| formula | space group | method | volume [Å³ per atom] |
|---|---|---|---|
| TiVGaC | #164 | r²SCAN | 12.7 |
| LaPt5As | #166 | r²SCAN | 18.1 |